[PBEsol on rescaled RPBE geometries] nickel in Fm-3m, C at a vacancy trap site, ferromagnetic, C coordinated by 6 Ni, including the vacancy formation energy, C referenced to diamond (remark: not checked against measurements): energy of solution ΔE_sol (ZPE not included) = 2.06 eV
[r2SCAN+rVV10 on r2SCAN geometries] an extra Al atom in fluorosilicate glass (SiOF) with 7% F, charge +1, Fermi level at mid-gap, mean over cells' lowest sites (remark: not checked against measurements; the glass is a bond-switching model): solution energy with bulk aluminum as the reference state = 1.20 eV, dissolution energy with respect to a free Al atom = -2.53 eV